{"formula": "ordered InSb0.5As0.5", "sg": "I-42d, No. 122", "xc": "PBEsol", "volume [A^3/atom]": 24.4}
{"formula": "Fe (1 1 1)", "sg": "Fm-3m, No. 225", "case": "7.9 Å slab", "xc": "r²SCAN", "remark": "doubtful", "electronic DOS in a window of about ±0.2 eV centered on the Fermi energy [states/eV per atom]": 2.216}
{"formula": "SnGeBi4Te8", "sg": "C2/m", "case": "sheet, 1 layer", "xc": "vdW-DF-C09", "conduction band minimum below the vacuum level [eV]": 4.43}
{"formula": "Pt3PdSi4", "sg": "Pm, No. 6", "case": "neutral interstitial nitrogen, 32 atoms per supercell", "xc": "r²SCAN", "largest atomic shift in the host crystal [Å]": 0.635}
{"formula": "Zr2TiN3", "sg": "P-3m1, No. 164", "case": "neutral vacancy on the titanium sublattice, 24-atom cell, chemical potentials of the pure elements", "xc": "PBEsol", "E_form [eV]": 3.96}
{"formula": "Ga2In2As3Sb", "sg": "Pmm2, No. 25", "xc": "PET-OMAD-S (machine-learned potential)", "bulk modulus K [GPa]": 54}
{"formula": "rock-salt HfN (0 0 1)", "sg": "Fm-3m, No. 225", "case": "11.2 Å slab", "xc": "PBEsol", "average nearest-neighbour interatomic distance [Å]": 2.207, "distance between the top and bottom atomic planes of the slab [Å]": 9.153, "minimum distance between any two atoms [Å]": 2.148}
{"formula": "ordered Ta0.5Nb0.5Ru", "sg": "P4/mmm, No. 123", "xc": "r²SCAN+rVV10", "electronic DOS in a window of about ±0.2 eV centered on the Fermi energy [states/eV per atom]": 0.802, "average vF [10⁵ m/s]": 4.212}
{"formula": "Sb4Se3Te3", "case": "As substituting for Se (6-fold site) in a sheet, 1 in 6", "xc": "LDA", "remark": "doubtful", "total spin moment ms of the cell [μ_B]": 0.306, "maximum site-projected spin moment [μ_B]": 0.025}
{"formula": "Mg6S3Te2Se (10-10)", "sg": "P31m, No. 157", "case": "6.4 Å slab", "xc": "HSE06@PBE", "conduction band minimum below the vacuum level [eV]": 2.97}
{"formula": "tetragonal YC2", "sg": "I4/mmm", "case": "neutral Y vacancy, 24-atom cell, C-rich", "xc": "r²SCAN", "E_form [eV]": 3.63}
{"formula": "BiSbSeTe2", "sg": "P1, No. 1", "case": "lead at the bismuth position (next to 1 Se and 5 Te), sublattice concentration 1/6", "xc": "PBE+D3", "remark": "doubtful: it includes the strain energy of another functional's geometry", "substitution energy E_sub [eV]": -0.01}
{"formula": "ordered Sc0.5Al0.5N (11-20)", "sg": "R-3m, No. 166", "case": "6.0 Å slab", "xc": "MACE-MPA-0 (machine-learned potential)", "surface formation energy [J/m^2]": 2.09}
{"formula": "ordered Mg0.5Zn0.5O", "sg": "P3m1, No. 156", "case": "iron at the zinc position, sublattice concentration 1/9", "xc": "AM05", "remark": "doubtful: the moment doesn't fit the electron count, so bands are partly filled on this k-mesh", "total spin moment ms of the cell [μ_B]": 4.178, "maximum site-projected spin moment [μ_B]": 3.583}
{"formula": "Hf2VRh (1 1 0)", "sg": "P4/mmm, No. 123", "case": "6.8 Å slab", "xc": "PBEsol", "electronic DOS in a window of about ±0.2 eV centered on the Fermi energy [states/eV per atom]": 1.560}
{"formula": "Mo3WS4Se4", "case": "two-dimensional structure", "xc": "revPBE", "remark": "doubtful", "conduction band minimum below the vacuum level [eV]": 4.11}
{"formula": "YBr3", "sg": "C2/m, No. 12", "case": "two-dimensional structure, number of layers: 3", "xc": "PBE+D3(BJ)", "remark": "doubtful", "orientationally averaged effective hole mass (harmonic average) [m_0]": 1.921}
{"formula": "TaNb3N4", "sg": "P-6m2", "case": "(11-20) surface, 6.0 Å film", "xc": "PBE", "electronic DOS in a window of about ±0.2 eV centered on the Fermi energy [states/eV per atom]": 0.640}
{"formula": "InGa5As6 (10-10)", "sg": "P31m, No. 157", "case": "12.1 Å slab", "xc": "PBEsol", "average nearest-neighbour interatomic distance [Å]": 2.446, "distance between the top and bottom atomic planes of the slab [Å]": 10.90, "minimum distance between any two atoms [Å]": 2.396}
{"formula": "Pt (0 0 1)", "case": "9.9 Å slab", "xc": "PBEsol", "E_vac − EF [eV]": 5.75, "lab value": "Pt (Fm-3m): work function = 5.32 eV (effective work function)"}
{"formula": "Mg2Ni (1 0 1)", "sg": "I4/mcm, No. 140", "case": "4.0 Å slab", "xc": "MACE-MPA-0 (machine-learned potential)", "surface formation energy [J/m^2]": 0.96}
{"formula": "BiSb3Se6", "case": "neutral Bi-on-Sb antisite (site 1 of 3) in a sheet, 20-atom cell", "xc": "LDA", "IP [eV]": 5.56}
{"formula": "Sc3AlN4", "sg": "P21/m", "xc": "PBE", "crystal density [g/cm^3]": 4.188, "average nearest-neighbour interatomic distance [Å]": 2.179, "lattice parameter along the a axis [Å]": 5.421, "lattice parameter b [Å]": 3.124, "c lattice constant [Å]": 10.35, "angle β between the conventional lattice vectors a and c [°]": 99.59}
{"formula": "Ga2AlSb3 (1 0 0)", "sg": "Imm2, No. 44", "case": "4.3 Å slab", "xc": "optB88-vdW", "remark": "doubtful: it includes the strain energy of another functional's geometry", "surface formation energy [J/m^2]": 0.54}
{"formula": "ordered Sn0.5Ge0.5Se", "sg": "Pmn2_1, No. 31", "xc": "HSE06@PBE", "remark": "doubtful", "theoretical widest gap in the density of states around EF [eV]": 1.088, "theoretical E_gap (HOMO-LUMO) [eV]": 1.088}
{"formula": "TiPdSi2 (0 1 0)", "sg": "P2_1/m, No. 11", "case": "7.0 Å slab", "xc": "LDA", "electronic DOS in a window of about ±0.2 eV centered on the Fermi energy [states/eV per atom]": 0.642}
{"formula": "BeZnGe2As2P2", "sg": "C2, No. 5", "xc": "PBE+D3", "theoretical band-gap energy [eV]": 0.66}
{"formula": "NbSiC2 (11-20)", "sg": "R3m, No. 160", "case": "9.6 Å slab", "xc": "PBEsol", "average nearest-neighbour interatomic distance [Å]": 1.907, "distance between the top and bottom atomic planes of the slab [Å]": 8.126, "minimum distance between any two atoms [Å]": 1.811}
{"formula": "ordered Mg0.5Cd0.5S (1 1 0)", "sg": "P4/mmm, No. 123", "case": "10.6 Å slab", "xc": "PBE", "conduction band minimum below the vacuum level [eV]": 4.38}
{"formula": "NbMoV8Si6", "sg": "I-42m", "xc": "revTPSS", "remark": "doubtful: it includes the strain energy of another functional's geometry", "ΔHf [eV atom⁻¹]": -0.61}
{"formula": "AgCuAs2Te2", "sg": "Pmn21", "xc": "PET-OMat-S (machine-learned potential)", "wavenumber of the lowest-lying optical phonon at the Brillouin zone centre (negative if imaginary) [1/cm]": 19.55}
{"formula": "t-Te", "case": "neutral interstitial oxygen, 27-atom simulation cell, +1% equibiaxial strain parallel to (0001)", "xc": "PBE+D3(BJ)", "largest atomic shift in the host crystal [Å]": 0.426}